First-principles data

[r2SCAN] InSc15Fe7SrS32 (space group R3m, no. 160): maximum on-site magnetic moment = 3.36 μ_B, saturation magnetic polarisation Js = 0.04 T, energy advantage of parallel spin alignment over the best alternative arrangement = -18 meV per magnetic atom
[G0W0 from r2SCAN] manganese tin oxide Mn2SnO6 (space group P-31m, no. 162), start: r²SCAN: Eg (G0W0/r2SCAN) = 2.71 eV, G0W0/r2SCAN lowest spin-allowed direct bandgap = 3.00 eV, spin splitting of the conduction band edge (r2SCAN+G0W0) = 0.00 eV, VBM spin splitting from G0W0 with an r2SCAN starting point = 0.00 eV